Calculated properties

Crystal  Space group  System  Method  Result
VMnC2  #187  -  DFT-PBEsol  average DOS within approximately ±0.2 eV of the Fermi level 0.335 states/eV per atom
RhO2  -  sheet, -2% biaxial strain in its plane  DFT-PBEsol  average DOS within approximately ±0.2 eV of the Fermi level 0.962 states/eV per atom; energy difference ΔE with respect to the unstrained lattice 14.18 meV per atom; average in-plane stress σ_2D (+ tensile, − compressive) -4.194 N/m